## CeY2I6 (C2/m)
r2SCAN+rVV10 results
electron mass within layers: 0.87 m_e
electron density of states mass: 3.1 m_e
effective density of conduction states at 300 K: 1.4e+20 per cm³
distance to the next conduction band of its spin: 0.09 eV
hole mass: 12 m_e
hole mass within layers: 8.5 m_e

## CaPbI₄ (C2/m, No. 12)
r2SCAN+rVV10 results
electron mass within layers: 0.35 m_e
electron density of states mass: 0.61 m_e
effective density of conduction states at 300 K: 1.2e+19 per cm³
distance to the next conduction band: 0.61 eV
hole mass: 0.87 m_e
hole mass within layers: 0.80 m_e